Q: What does DFT (PBEsol) give for oxygen interstitial at the asymmetric Σ33 grain boundary ($\bar{2}$ $\bar{1}$3 5)/($\bar{3}$ $\bar{3}$ 2) in body-centered cubic molybdenum, 33.6° misorientation (site ranked 1 of 90 from the most stable by a learned potential, 0.72 solute atoms per nm²) (remark: not checked against measurements)?
A: The segregation energy from its most stable site in bulk Mo (negative if bound) is -2.51 eV.

Q: What does r²SCAN with HSE06 band edges give for interstitial O in zinc-blende GaAs in F-43m (remark: a lower state may be missing; spin-orbit coupling matters here, and is left out; a charge may not be stable)?
A: The transition level above valence band (0/-2) is 1.13 eV and the transition level below conduction band (0/-2) is 0.22 eV.

Task: estimate the r2SCAN meta-GGA result for an O atom (bonded to 2 In and 2 Ga; 2.85 Å from the defect) at an O vacancy holding one H (charge +1; as H on metal; the missing O was bonded to 2 In and 1 Zn; nearest metals In at 2.1 Å, In at 2.1 Å, Zn at 2.7 Å, Zn at 3.6 Å and Zn at 3.6 Å) in reduced-density amorphous InGaZnO$_4$ (ρ = 5.53 g cm⁻³) (remark: not checked against measurements; a learned potential made the glass; without the cell's charged background, about 0.2 eV higher per unit of positive charge; with the core hole its sign may differ).
Answer: initial-state O 1s binding-energy shift (relative to its element's mean in the defect-free film) 0.06 eV and initial-state O 1s binding-energy shift (relative to the same atom without the defect) 0.09 eV

Q: What does PBEsol ΔSCF on r²SCAN geometries give for an N atom (bonded to 5 Ta at 2.17 to 2.32 Å; in the electrode's outer plane) in a stack of amorphous Al$_2$O$_3$ film with TaN(001) top and bottom electrodes and 4.8 × 10¹⁴ cm⁻² of extra oxygen (remark: atoms' shifts narrowly missed their lab check; one small model of the interface; the stack has a lower, rebuilt form)?
A: The core-level N 1s binding energy (from the Fermi level, calibrated to one measured line) is 397.74 eV, the core-level N 1s binding-energy shift (relative to the mean line inside the electrode) is -0.69 eV, the initial-state part of the N 1s shift (relative to the mean line inside the electrode) is -0.66 eV and the final-state (screening) part of the N 1s shift (relative to the mean line inside the electrode) is -0.03 eV.

Q: What does optB88-vdW//rev-vdW-DF2 give for surface decomposition of AlH$_3$F* to AlH$_3$* + F* on the Al termination of RuAl(100) (remark: this method puts whole depositions too far uphill)?
A: The reaction energy (each species adsorbed separately) is 0.50 eV.

Task: estimate the PBE0-D3(BJ)//ωB97X-D3(BJ) result for the gas-phase dissociation AsF2 → AsF + F (remark: not checked against measurements).
Answer: bond dissociation energy at 0 K 4.48 eV

Q: What does r²SCAN+rVV10 give for wurtzite-structure GaN containing 25 at.% zinc and 25 at.% hafnium relative to total cations (stress-free, one quasi-random Ga24Zn12Hf12N48 cell, lowest unconstrained path found for polarization reversal in 48 formula units) (remark: not checked against measurements)?
A: The switching barrier is 77.1 meV per formula unit.

Q: What does ωB97M(2)//PBE0-D3(BJ) give for the gas-phase reaction [Ga(OSiMe3)3]2 → 2 Ga(OSiMe3)3 (remark: not checked against measurements)?
A: The dissociation enthalpy at 298 K is 234.2 kJ/mol.